Y2C3N6 (C2/m, monoclinic); HSE06; minimum first-shell coordination distance d_min of C: 1.203 Å; distance from C to its farthest first-shell neighbor: 1.237 Å
C3IN (P2_1/m, monoclinic); HSE06+D3; minimum first-shell coordination distance d_min of C: 1.160 Å; distance from C to its farthest first-shell neighbor: 1.356 Å
Ge5C3 (Cm, monoclinic); r2SCAN; minimum first-shell coordination distance d_min of C: 1.568 Å; distance from C to its farthest first-shell neighbor: 1.571 Å
Si3GeC6 (Cm, monoclinic); HSE06; minimum first-shell coordination distance d_min of C: 1.611 Å; distance from C to its farthest first-shell neighbor: 1.917 Å
Ba3SrC8 (C2, monoclinic); HSE06; minimum first-shell coordination distance d_min of C: 1.250 Å; distance from C to its farthest first-shell neighbor: 1.251 Å